First-principles data

With DFT (PBE), we obtain for the (110) face of face-centered cubic Rh (4.0 Å thin film) an electronic DOS in a window of about ±0.2 eV centered on the Fermi energy of 2.101 states/eV per atom.
With DFT (PBE), we obtain for the (111) surface of Mn3Ge (space group Pm-3m) (8.3 Å film) an electronic DOS in a window of about ±0.2 eV centered on the Fermi energy of 1.188 states/eV per atom, a spin polarization P close to the Fermi level of 1.37 % and a maximum atom-resolved spin moment of 2.244 Bohr magnetons.
Calculations on a thin (11-20)-oriented layer of MoB2 (thickness ≈ 11 Å) with DFT (PBEsol) yield an electronic DOS in a window of about ±0.2 eV centered on the Fermi energy of 0.503 states/eV per atom.
Calculations on Au3Cd2 (space group C2/m) with DFT (PBE) yield an electronic DOS in a window of about ±0.2 eV centered on the Fermi energy of 0.267 states/eV per atom.